First-principles data

bare monoclinic HfO2(-111), surface Hf atom (bonded to 5 O, and to 2 F of the adsorbate; 0.4 Å below the adsorbate-free surface's top heavy atom) beside reacted XeF2 (split into Xe (on Hf) and 2 × F (on Hf)), coverage 0.76 per nm² by PBEsol ΔSCF on r2SCAN+rVV10 geometries (remark: its lab check passed, but had no case like this; other products may be lower; less sure for a transition metal in a compound) → core-level Hf 4f7/2 binding-energy shift (relative to the substrate's own line) 0.04 eV